First-principles data

When Mg2TeS [P4/mmm] is calculated with PBEsol, the energy of mixing from MgTe and MgS in the Fm-3m structure is 143.4 meV/atom.